YLaGe₂ (Amm2, no. 38) / r2SCAN / ΔHf: -0.92 eV/atom